ordered Hf<sub>0.75</sub>Zr<sub>0.25</sub>Al<sub>2</sub> in R3m, rhombohedral; r²SCAN; DOS at the Fermi level 0.22 per eV per atom
TaNb<sub>6</sub>Ru in I4/mmm, tetragonal; r²SCAN; ρλ along the worst axis 13.0 ×10⁻¹⁶ Ω m²
C<sub>12</sub>H<sub>36</sub>Br<sub>8</sub>N<sub>6</sub>O<sub>2</sub>Pd<sub>3</sub> in P-1, triclinic; r2SCAN+rVV10; electron effective mass m* 3.60 m_0
Zr3PdPt2In2Al in Amm2; r²SCAN; unscreened intraband plasma energy 2.89 eV; lowest bare plasma energy over all polarisations 0.87 eV; lowest plasmon energy 14.33 eV; solar absorptance α<sub>s</sub> (opaque) 45 %; daylight transmittance of a 10 nm film 16 %; hyperbolic spectral bandwidth Δ(ħω) 0.34 eV
Sr(N3)F in P21/m; r2SCAN shifted to the HSE06 gap; n(0) 1.78; high-frequency dielectric constant 3.16; refractive index at 589 nm 1.81; Δn (long-wavelength limit) 0.693; birefringence at 589 nm 0.756; E<sub>onset</sub> (direct absorption, α = 1/μm) 6.03 eV
Ca<sub>2</sub>Zn<sub>3</sub>InAl<sub>4</sub> in P-4m2, tetragonal; r²SCAN; mean ε2 over 800–2500 nm (interband only, no Drude term) 22
SnTaF<sub>7</sub> in P2<sub>1</sub>/m, monoclinic; r²SCAN; n(F 2p) per atom summed over filled states 5.5; normalized first moment of the occupied F 2p projected density of states about the VBM -3.52 eV
RbLuCdTe<sub>3</sub> in Cmcm, orthorhombic; r2SCAN+rVV10; mean Bader effective charge Q<sub>B</sub> of Rb 0.80 e; mean Bader effective charge Q<sub>B</sub> of Lu 1.83 e; mean Bader effective charge Q<sub>B</sub> of Cd 0.47 e; mean Bader effective charge Q<sub>B</sub> of Te -1.04 e
Zr<sub>2</sub>RhPt<sub>5</sub> in Pbam, orthorhombic; r²SCAN; Fermi-level DOS including spin-orbit effects 0.45 per eV per atom; cohesive energy E<sub>c</sub> including the spin-orbit interaction 6.33 eV per atom
CsNaPbS2 in C2/m; HSE06; computed band gap 2.41 eV
PuRu3B2 in P6/mmm; r²SCAN; n(B 2p) per atom summed over filled states 2.3; normalized first moment of the occupied B 2p projected density of states about E<sub>F</sub> -3.84 eV
Sc<sub>2</sub>Rh<sub>4</sub>Pt<sub>2</sub>B in I4/mmm, tetragonal; r²SCAN; ε″ (interband, 3 eV) 19; ε″ (interband, 5 eV) 8.9
Mg<sub>4</sub>HfIn<sub>5</sub> in P4/mmm, tetragonal; r²SCAN; zz component of the Hf electric-field-gradient tensor in its principal axis system 16.5 ×10²¹ V/m²; (V<sub>xx</sub> − V<sub>yy</sub>)/V<sub>zz</sub> at the Hf site 0.00; modulus of the hafnium nuclear quadrupole coupling e²Qq/h 1345 MHz; highest NQR transition frequency for Hf 288 MHz
Li<sub>2</sub>Co(PO<sub>4</sub>)F in Pnma, orthorhombic; r2SCAN+U; n(F 2p) per atom summed over filled states 5.8; normalized first moment of the occupied F 2p projected density of states about the VBM -3.86 eV
ScNbAs in Pnma, orthorhombic; r²SCAN; n(As 4p) per atom summed over filled states 3.8; normalized first moment of the occupied As 4p projected density of states about E<sub>F</sub> -3.96 eV
Au3Bi in Pmmn; r²SCAN; ε″ (interband, 3 eV) 14; ε″ (interband, 5 eV) 5.5